Calculated properties

Within DFT-r2SCAN, TiVZn6 (space group P4/mmm) is found to have a formation energy of -0.15 eV per atom.
Within DFT-PBE, CoZnO2 (space group R-3m) (started as R-3m) (remark: not the ground state) is found to have a formation energy of -0.92 eV per atom.
HgSO4 (mercuric sulfate) (space group Pmn21) was studied in DFT-r2SCAN, where its formation energy equals -1.14 eV per atom. In experiments on it, the formation enthalpy is -707.5 kJ/mol (298 K).
Within DFT-r2SCAN, Cl6Cs2CuY (space group Fm-3m) is found to have a formation energy of -2.13 eV per atom.